DFT results

Compound  Space group  Functional  Highest polar longitudinal frequency [cm-1]  observed
type-II clathrate Si  -  r2SCAN  477  Si (diamond, Fd-3m): zone-centre LO phonon 520.2 cm⁻¹ (Raman)
MnP4  Cc  r2SCAN  537  -
BaMoN3  C2/m, no. 12  r2SCAN  950  -